Compound, Symmetry, System, Functional, Remark, Result
Ta2WMo8, C2/m, "(001) face, 20.5 Å thick layer", PBEsol, -, work function φ 3.88 eV
Mg2Sc3Pd4, P-3m1, -, SevenNet-l3i5 (machine-learned potential), -, formation energy per atom -0.73 eV atom⁻¹
Ba3Sr2SnS6, C2, -, PBEsol, -, V/N 28.9 A^3/atom
MgRh4ZnGa2, P4/mmm, -, PET-OMAD-S (machine-learned potential), -, V/N 13.5 A^3/atom
Mg2Cd3Se2Te3, Cm, -, PET-MAD-S 1.6 (machine-learned potential), -, formation energy per atom -0.89 eV atom⁻¹
PdPtS4, Fdd2, -, PBEsol+DMFT, -, largest long-lived d-shell local moment in the paramagnetic state 0.128 Bohr magnetons; highest instantaneous on-site magnetic moment of the d electrons 0.867 Bohr magnetons; quasiparticle mass enhancement 1/Z 1.104
CuAl2Se4, I-42m, "(101) surface, 14.3 Å film", PBEsol, -, mean density of states in a window of roughly ±0.2 eV centred on EF 0.634 states/eV per atom
Ti3WCu2, P4/mmm, -, LDA, -, mean density of states in a window of roughly ±0.4 eV centred on EF 1.085 states/eV per atom
Cd3ZnSe2Te2, Pmm2, "neutral Cd on the Te site (CdTe) (next to 4 Cd), 32-atom simulation cell", MS0, -, calculated maximum bandgap in the neighbourhood of the Fermi energy 0.444 eV; calculated E_LUMO − E_HOMO 0.444 eV
TaIrCo, P6_3/mmc, "(10-10) face, 3.7 Å thick layer", HSE06, -, mean density of states in a window of roughly ±0.2 eV centred on EF 0.633 states/eV per atom
AgTl2VCl6, -, "thin (10-10)-oriented layer, thickness: approx. 12 Å, indexing: ordered cell, substitution: F for outermost Cl", HSE06, doubtful, calculated electronic band gap 3.06 eV
Rb2MgFeH6, P-3m1, "(11-20) face, 11.9 Å thick layer", MACE-MPA-0+D3(BJ) (machine-learned potential), -, surface energy 0.48 J m⁻²
Cs2TcF6, P-3m1, "(11-20) surface, 6.2 Å film", PBEsol, "doubtful: the average over energy may be far from the value at the Fermi level itself, and can even change the other way", mean density of states in a window of roughly ±0.2 eV centred on EF 1.832 states/eV per atom
Hf3S4SeTe, Cm, "P-on-Se substitution (PSe), 1 of 4 replaced", r²SCAN+D3(BJ), -, length of lattice vector a 19.30 angstrom; unit-cell parameter b 3.658 angstrom; lattice parameter c 6.248 angstrom; ⟨d⟩ from the doped site to its 3 NNs 2.510 angstrom; change in average atomic volume -0.456 %
Ba2Ag, P-3m1, "Cd substituting for Ag, 1 in 9", HSE03, -, mean density of states in a window of roughly ±0.4 eV centred on EF 1.013 states/eV per atom
Ti3Ni5, P4/mmm, "(110) surface, 8.7 Å film", HSE06, -, mean density of states in a window of roughly ±0.2 eV centred on EF 0.490 states/eV per atom